DFT results

NiAu2As2 [P21/c] by r²SCAN+rVV10 -> formation energy per atom -0.1 eV/atom
InSn3Sb [Cm] by r²SCAN+rVV10 -> formation energy per atom 0.0 eV/atom
SrHfSnS5 [C2/c] by DFT-r2SCAN -> formation energy per atom -1.4 eV/atom
copper scandium oxide Cu₃ScO₃ [I4₁32] by DFT-r2SCAN -> formation energy per atom -1.5 eV/atom
HfV(BO₃)₂ [R3̄] by r²SCAN+U -> formation energy per atom -3.0 eV/atom
aluminum titanium sulfide AlTiS₃ [C2/m] by r²SCAN+rVV10 -> formation energy per atom -1.4 eV/atom
calcium zinc hafnium nitride CaZnHf₂N₄ [Cm] by DFT-r2SCAN -> formation energy per atom -1.5 eV/atom
Al2CO5 [P2] by r²SCAN+rVV10 -> formation energy per atom -2.6 eV/atom
zirconium boride Zr₅B₄ [P6̄m2] by DFT-r2SCAN -> formation energy per atom -0.7 eV/atom
gadolinium oxide Gd₄O₅ [I4cm] by r²SCAN+rVV10 -> formation energy per atom -3.5 eV/atom
cesium chromium silver telluride Cs₄₈CrAg₁₅Te₁₆ [I4mm] by DFT-r2SCAN -> formation energy per atom -0.7 eV/atom
Mg3ZrO5 [P21/c] by DFT-r2SCAN -> formation energy per atom -3.2 eV/atom
Rb₈PbGe₃S₁₂ [Cm] by r²SCAN+rVV10 -> formation energy per atom -1.1 eV/atom
strontium yttrium oxide SrYO₂ [P1̄] by DFT-r2SCAN -> formation energy per atom -3.1 eV/atom
protactinium manganese germanide PaMn₂Ge₂ [I4/mmm] by DFT-r2SCAN -> formation energy per atom -0.4 eV/atom
molybdenum cobalt silicide Mo₆Co₅Si₇ [Ama2] by DFT-r2SCAN -> formation energy per atom -0.4 eV/atom
GaAl2MoTe6 [P1] by r²SCAN+rVV10 -> formation energy per atom -0.4 eV/atom
Cu3BO3 [C2/m] by r²SCAN+rVV10 -> formation energy per atom -1.1 eV/atom
Mn₃Al₁₀ intermetallic [P6₃/mmc] by DFT-r2SCAN -> formation energy per atom -0.2 eV/atom
yttrium iridium oxide Y₂IrO₅ [P1̄] by DFT-r2SCAN -> formation energy per atom -2.6 eV/atom
manganese aluminum oxide MnAl₄O₈ [P2₁/c] by DFT-HSE06 -> formation energy per atom -2.8 eV/atom
barium tungsten indium phosphide Ba₃WInP₄ [C2/c] by DFT-r2SCAN -> formation energy per atom -0.9 eV/atom
yttrium hafnium tin nitride YHfSnN₃ [C2/m] by r²SCAN+rVV10 -> formation energy per atom -1.4 eV/atom
indium silicide In₅Si₂ [P3m1] by DFT-r2SCAN -> formation energy per atom 0.0 eV/atom
V₂OCl₄ [P4₂/mmc] by r²SCAN+U+rVV10 -> formation energy per atom -1.7 eV/atom
W3Ni [P4/mmm] by DFT-r2SCAN -> formation energy per atom 0.0 eV/atom
calcium lanthanum oxide Ca₂La₂O₅ [C2/m] by DFT-r2SCAN -> formation energy per atom -3.4 eV/atom
CuInTe2 [P-3m1], no spin by r²SCAN+rVV10 -> formation energy per atom -0.2 eV/atom; vs observed: CuInTe2 (I-42d): formation enthalpy = -0.2775 eV/atom
Mn₆SiO₈ [I4̄] by r²SCAN+U -> formation energy per atom -2.1 eV/atom
Ca9Sn3O2 [P-3m1] by DFT-r2SCAN -> formation energy per atom -1.4 eV/atom
titanium gallium nitride Ti₂Ga₂N [P2₁/m] by DFT-r2SCAN -> formation energy per atom -1.0 eV/atom
LaSmSiO₅ [P2₁/c] by r²SCAN+rVV10 -> formation energy per atom -3.7 eV/atom